At the scalar-relativistic LDA level, an isolated system of one neutral potassium atom and one neutral lanthanum atom (lowest state found, referenced to the free atoms) (remark: not checked against measurements) shows an E_int at R = 0.6 Å of 1010.2 eV, an E_int at R = 0.7 Å of 603.5 eV, an E_int at R = 0.8 Å of 385.2 eV, an E_int at R = 0.9 Å of 257.7 eV, an E_int at R = 1 Å of 175.7 eV and an E_int at R = 1.1 Å of 118.8 eV. At the scalar-relativistic MP2 level, an isolated system of one neutral beryllium atom and one neutral thallium atom (lowest state found, referenced to the free atoms) (remark: not checked against measurements; lacks spin-orbit coupling, which matters here) shows an E_int at R = 2.2 Å of -0.173 eV and an E_int at R = 2.4 Å of -0.430 eV. According to scalar-relativistic MP2, an isolated system of one neutral cesium atom and one neutral hafnium atom (lowest state found, referenced to the free atoms) (remark: not checked against measurements; lacks spin-orbit coupling, which matters here) has an E_int at R = 2 Å of 7.239 eV, an E_int at R = 2.4 Å of 1.586 eV, an E_int at R = 2.6 Å of 0.710 eV, an E_int at R = 2.8 Å of 0.318 eV and an E_int at R = 3 Å of 0.199 eV. According to scalar-relativistic PBE0, an isolated system of one neutral magnesium atom and one neutral ruthenium atom (lowest state found, referenced to the free atoms) (remark: not checked against measurements) has an E_int at R = 1.8 Å of 2.419 eV, an E_int at R = 2 Å of 0.543 eV, an E_int at R = 2.2 Å of -0.207 eV and an E_int at R = 2.4 Å of -0.618 eV. According to scalar-relativistic PBE0, an isolated system of one neutral gallium atom and one neutral barium atom (lowest state found, referenced to the free atoms) (remark: not checked against measurements) has an E_int at R = 0.3 Å of 10162.5 eV, an E_int at R = 0.35 Å of 6874.6 eV, an E_int at R = 0.4 Å of 4794.3 eV, an E_int at R = 0.45 Å of 3364.6 eV, an E_int at R = 0.5 Å of 2429.0 eV and an E_int at R = 0.6 Å of 1363.9 eV. At the scalar-relativistic Hartree-Fock level, an isolated system of one neutral beryllium atom and one neutral vanadium atom (lowest state found, referenced to the free atoms) (remark: not checked against measurements) shows an E_int at R = 0.3 Å of 891.3 eV, an E_int at R = 0.35 Å of 612.2 eV, an E_int at R = 0.4 Å of 436.9 eV, an E_int at R = 0.45 Å of 323.0 eV, an E_int at R = 0.5 Å of 245.8 eV and an E_int at R = 0.6 Å of 149.0 eV. According to scalar-relativistic MP2, an isolated system of one neutral lithium atom and one neutral zirconium atom (lowest state found, referenced to the free atoms) (remark: not checked against measurements) has an E_int at R = 0.35 Å of 768.3 eV, an E_int at R = 0.4 Å of 554.4 eV, an E_int at R = 0.45 Å of 405.1 eV, an E_int at R = 0.5 Å of 300.8 eV, an E_int at R = 0.6 Å of 175.2 eV and an E_int at R = 0.7 Å of 109.0 eV. At the scalar-relativistic Hartree-Fock level, an isolated pair of neutral He and Ta atoms (lowest electronic state found, relative to the separate atoms) (remark: not checked against measurements; lacks spin-orbit coupling, which matters here) shows an E_int at R = 3.25 Å of 0.083 eV. According to scalar-relativistic CCSD(T), an isolated pair of neutral Si atoms (lowest electronic state found, relative to the separate atoms) (remark: not checked against measurements) has an E_int at R = 0.9 Å of 75.95 eV, an E_int at R = 1 Å of 51.27 eV, an E_int at R = 1.1 Å of 34.90 eV, an E_int at R = 1.2 Å of 23.37 eV, an E_int at R = 1.3 Å of 15.00 eV and an E_int at R = 1.4 Å of 8.915 eV. According to scalar-relativistic PBE0, an isolated system of one neutral palladium atom and one neutral tungsten atom (lowest state found, referenced to the free atoms) (remark: not checked against measurements) has an E_int at R = 0.4 Å of 7661.5 eV, an E_int at R = 0.45 Å of 5299.9 eV, an E_int at R = 0.5 Å of 3738.5 eV, an E_int at R = 0.6 Å of 2008.1 eV, an E_int at R = 0.7 Å of 1145.9 eV and an E_int at R = 0.8 Å of 666.1 eV. According to scalar-relativistic r²SCAN, an isolated system of one neutral iron atom and one neutral rubidium atom (lowest state found, referenced to the free atoms) (remark: not checked against measurements) has an E_int at R = 2 Å of 1.436 eV, an E_int at R = 2.2 Å of 0.389 eV, an E_int at R = 2.4 Å of -0.203 eV and an E_int at R = 2.6 Å of -0.543 eV. At the scalar-relativistic PBE0 level, an isolated system of one neutral niobium atom and one neutral lanthanum atom (lowest state found, referenced to the free atoms) (remark: not checked against measurements) shows an E_int at R = 0.35 Å of 8700.1 eV, an E_int at R = 0.4 Å of 5982.2 eV, an E_int at R = 0.45 Å of 4301.1 eV, an E_int at R = 0.5 Å of 3183.9 eV, an E_int at R = 0.6 Å of 1811.4 eV and an E_int at R = 0.7 Å of 1045.1 eV. At the scalar-relativistic MP2 level, an isolated pair of neutral Ag atoms (lowest electronic state found, relative to the separate atoms) (remark: not checked against measurements) shows an E_int at R = 1.8 Å of 5.201 eV, an E_int at R = 2 Å of 0.459 eV, an E_int at R = 2.2 Å of -1.343 eV and an E_int at R = 2.4 Å of -1.862 eV. According to scalar-relativistic r²SCAN, an isolated pair of neutral Al and Ga atoms (lowest electronic state found, relative to the separate atoms) (remark: not checked against measurements) has an E_int at R = 1.1 Å of 41.42 eV, an E_int at R = 1.2 Å of 27.93 eV, an E_int at R = 1.3 Å of 18.97 eV, an E_int at R = 1.4 Å of 12.75 eV, an E_int at R = 1.5 Å of 8.323 eV and an E_int at R = 1.6 Å of 5.141 eV. At the scalar-relativistic CCSD(T) level, an isolated system of one neutral selenium atom and one neutral niobium atom (lowest state found, referenced to the free atoms) (remark: not checked against measurements) shows an E_int at R = 1.6 Å of 8.941 eV, an E_int at R = 1.8 Å of -0.016 eV and an E_int at R = 2 Å of -3.684 eV. According to scalar-relativistic Hartree-Fock, an isolated system of one neutral phosphorus atom and one neutral cesium atom (lowest state found, referenced to the free atoms) (remark: not checked against measurements) has an E_int at R = 2 Å of 5.037 eV, an E_int at R = 2.2 Å of 3.120 eV, an E_int at R = 2.4 Å of 1.740 eV and an E_int at R = 2.6 Å of 0.670 eV. According to scalar-relativistic PBE0, an isolated system of one neutral antimony atom and one neutral tungsten atom (lowest state found, referenced to the free atoms) (remark: not checked against measurements) has an E_int at R = 0.9 Å of 457.5 eV and an E_int at R = 1 Å of 290.8 eV. At the scalar-relativistic r²SCAN level, an isolated system of one neutral technetium atom and one neutral tin atom (lowest state found, referenced to the free atoms) (remark: not checked against measurements; r2SCAN's free Tc atom has a configuration that isn't the lowest in CCSD(T)) shows an E_int at R = 1.1 Å of 157.1 eV, an E_int at R = 1.2 Å of 103.8 eV, an E_int at R = 1.3 Å of 68.62 eV, an E_int at R = 1.4 Å of 45.33 eV, an E_int at R = 1.5 Å of 29.57 eV and an E_int at R = 1.6 Å of 18.58 eV. According to scalar-relativistic r²SCAN, an isolated system of one neutral selenium atom and one neutral molybdenum atom (lowest state found, referenced to the free atoms) (remark: not checked against measurements) has an E_int at R = 0.3 Å of 8980.5 eV, an E_int at R = 0.35 Å of 6002.9 eV, an E_int at R = 0.4 Å of 4173.7 eV, an E_int at R = 0.45 Å of 3028.8 eV, an E_int at R = 0.5 Å of 2198.4 eV and an E_int at R = 0.6 Å of 1164.6 eV. According to scalar-relativistic PBE0, an isolated pair of neutral B and W atoms (lowest electronic state found, relative to the separate atoms) (remark: not checked against measurements; lacks spin-orbit coupling, which matters here) has an E_int at R = 0.7 Å of 188.1 eV, an E_int at R = 0.8 Å of 110.5 eV, an E_int at R = 0.9 Å of 65.48 eV, an E_int at R = 1 Å of 39.01 eV, an E_int at R = 1.1 Å of 22.93 eV and an E_int at R = 1.2 Å of 13.17 eV. According to scalar-relativistic LDA, an isolated system of one neutral hydrogen atom and one neutral cobalt atom (lowest state found, referenced to the free atoms) (remark: not checked against measurements) has an E_int at R = 0.25 Å of 394.6 eV, an E_int at R = 0.3 Å of 256.5 eV, an E_int at R = 0.35 Å of 171.2 eV, an E_int at R = 0.4 Å of 117.0 eV, an E_int at R = 0.45 Å of 81.67 eV and an E_int at R = 0.5 Å of 58.08 eV. According to scalar-relativistic Hartree-Fock, an isolated pair of neutral Ti and Nb atoms (lowest electronic state found, relative to the separate atoms) (remark: not checked against measurements) has an E_int at R = 1.2 Å of 46.91 eV, an E_int at R = 1.3 Å of 30.16 eV, an E_int at R = 1.4 Å of 19.17 eV, an E_int at R = 1.5 Å of 12.44 eV, an E_int at R = 1.6 Å of 8.431 eV and an E_int at R = 1.8 Å of 4.608 eV. At the scalar-relativistic PBE0 level, an isolated system of one neutral molybdenum atom and one neutral ruthenium atom (lowest state found, referenced to the free atoms) (remark: not checked against measurements) shows an E_int at R = 0.3 Å of 10909.3 eV, an E_int at R = 0.35 Å of 7462.3 eV, an E_int at R = 0.4 Å of 5233.2 eV, an E_int at R = 0.45 Å of 3676.3 eV, an E_int at R = 0.5 Å of 2665.3 eV and an E_int at R = 0.6 Å of 1511.1 eV. According to scalar-relativistic PBE0, an isolated system of one neutral technetium atom and one neutral platinum atom (lowest state found, referenced to the free atoms) (remark: not checked against measurements) has an E_int at R = 0.4 Å of 7629.7 eV, an E_int at R = 0.45 Å of 5302.6 eV, an E_int at R = 0.5 Å of 3761.9 eV, an E_int at R = 0.6 Å of 2042.8 eV, an E_int at R = 0.7 Å of 1178.4 eV and an E_int at R = 0.8 Å of 689.9 eV. At the scalar-relativistic MP2 level, an isolated system of one neutral zinc atom and one neutral technetium atom (lowest state found, referenced to the free atoms) (remark: not checked against measurements) shows an E_int at R = 2.2 Å of 0.422 eV and an E_int at R = 2.4 Å of -0.031 eV. At the scalar-relativistic ωB97M-V level, the isolated neutral Al–Al diatomic system (lowest state found, referenced to the free atoms) (remark: not checked against measurements) shows an E_int at R = 0.1 Å of 12489.5 eV, an E_int at R = 0.125 Å of 8770.5 eV, an E_int at R = 0.15 Å of 6474.1 eV, an E_int at R = 0.2 Å of 3829.8 eV, an E_int at R = 0.25 Å of 2414.1 eV and an E_int at R = 0.3 Å of 1602.9 eV. At the scalar-relativistic LDA level, an isolated system of one neutral cesium atom and one neutral rhenium atom (lowest state found, referenced to the free atoms) (remark: not checked against measurements) shows an E_int at R = 0.4 Å of 8680.5 eV, an E_int at R = 0.45 Å of 6013.7 eV, an E_int at R = 0.5 Å of 4316.1 eV, an E_int at R = 0.6 Å of 2386.7 eV, an E_int at R = 0.7 Å of 1373.4 eV and an E_int at R = 0.8 Å of 814.0 eV. According to scalar-relativistic MP2, an isolated pair of neutral Li and In atoms (lowest electronic state found, relative to the separate atoms) (remark: not checked against measurements) has an E_int at R = 0.35 Å of 862.9 eV, an E_int at R = 0.4 Å of 609.3 eV, an E_int at R = 0.45 Å of 443.8 eV, an E_int at R = 0.5 Å of 332.9 eV, an E_int at R = 0.6 Å of 200.3 eV and an E_int at R = 0.7 Å of 125.6 eV. According to scalar-relativistic LDA, an isolated system of one neutral cobalt atom and one neutral selenium atom (lowest state found, referenced to the free atoms) (remark: not checked against measurements) has an E_int at R = 0.6 Å of 807.8 eV, an E_int at R = 0.7 Å of 469.2 eV, an E_int at R = 0.8 Å of 277.1 eV, an E_int at R = 0.9 Å of 162.7 eV, an E_int at R = 1 Å of 95.32 eV and an E_int at R = 1.1 Å of 56.24 eV. According to scalar-relativistic Hartree-Fock, the isolated neutral Ti–Ti diatomic system (lowest state found, referenced to the free atoms) (remark: not checked against measurements) has an E_int at R = 1.8 Å of 5.142 eV. At the scalar-relativistic r²SCAN level, an isolated system of one neutral magnesium atom and one neutral sulfur atom (lowest state found, referenced to the free atoms) (remark: not checked against measurements) shows an E_int at R = 0.4 Å of 934.8 eV, an E_int at R = 0.45 Å of 719.5 eV, an E_int at R = 0.5 Å of 539.3 eV, an E_int at R = 0.6 Å of 302.2 eV, an E_int at R = 0.7 Å of 178.4 eV and an E_int at R = 0.8 Å of 111.3 eV. At the scalar-relativistic MP2 level, an isolated system of one neutral arsenic atom and one neutral lead atom (lowest state found, referenced to the free atoms) (remark: not checked against measurements) shows an E_int at R = 0.6 Å of 1729.3 eV, an E_int at R = 0.8 Å of 603.1 eV, an E_int at R = 0.9 Å of 369.8 eV and an E_int at R = 1 Å of 228.7 eV.